r²SCAN predicts that Cu1 Pt1(110) surface (Pmc2_1) (4.5 Å thick film) has a surface energy per unit area of 1.7 J/m2.